{"formula": "trigonal Au7GeSi", "sg": "P3m1", "xc": "PW91", "density of states within about 0.2 eV of the Fermi level [states/eV per atom]": 0.312}
{"formula": "epsilon-Ag3Sn", "sg": "Pmmn", "case": "-0.8% biaxial strain in the (001) plane", "xc": "GGA-PBEsol", "remark": "doubtful: the k-mesh, or the interpolation on it, may be too coarse", "density of states within about 0.2 eV of the Fermi level [states/eV per atom]": 0.272}
{"formula": "Cu2NiSb", "sg": "Fm-3m", "xc": "r2SCAN+rVV10", "density of states within about 0.2 eV of the Fermi level [states/eV per atom]": 0.335, "mean Fermi velocity [10⁵ m/s]": 7.186}
{"formula": "hexagonal TaMoN2", "sg": "P-6m2", "xc": "MS2", "density of states within about 0.2 eV of the Fermi level [states/eV per atom]": 0.472, "mean Fermi velocity [10⁵ m/s]": 4.547}
{"formula": "L12 Pt3Fe", "sg": "Pm-3m", "xc": "r²SCAN", "remark": "not the ground state", "density of states within about 0.2 eV of the Fermi level [states/eV per atom]": 0.764, "mean Fermi velocity [10⁵ m/s]": 4.085, "spin polarisation near the Fermi level [%]": -22.13, "largest spin moment on one atom [μB]": 3.523, "experiment": "ordered moment = 3.3 μB (Cu3Au type, for Fe, 0 K, saturation moment)"}
{"formula": "fluorite-type CoSi2", "case": "at 15 GPa", "xc": "r²SCAN", "density of states within about 0.2 eV of the Fermi level [states/eV per atom]": 0.299, "mean Fermi velocity [10⁵ m/s]": 8.240, "melting point [K]": 2084, "experiment": "CoSi2 (CaF2 type, Fm-3m) at ambient pressure: melting point = 1326 °C"}
{"formula": "rhombohedral Ti4HfCN4", "sg": "R3m", "xc": "r2SCAN+SOC", "density of states within about 0.2 eV of the Fermi level [states/eV per atom]": 0.370}
{"formula": "hexagonal W2MoN3", "sg": "P-6m2", "xc": "LDA", "density of states within about 0.2 eV of the Fermi level [states/eV per atom]": 0.514}
{"formula": "monoclinic AgCu4", "sg": "C2/m", "case": "-1% biaxial strain in the (100) plane", "xc": "LDA", "density of states within about 0.2 eV of the Fermi level [states/eV per atom]": 0.289}
{"formula": "CsCl-type RuSi", "case": "-1.5% uniaxial strain along [001]", "xc": "WC", "remark": "doubtful", "density of states within about 0.2 eV of the Fermi level [states/eV per atom]": 0.127}
{"formula": "hexagonal TaWCo6", "sg": "P-6m2", "case": "+1.5% biaxial strain in the (0001) plane, other dimensions held", "xc": "GGA-PBE", "density of states within about 0.2 eV of the Fermi level [states/eV per atom]": 0.936}
{"formula": "trigonal PbSiC2", "sg": "P-3m1", "case": "on the lattice of GeSiC2", "xc": "rev-vdW-DF2", "density of states within about 0.2 eV of the Fermi level [states/eV per atom]": 0.398}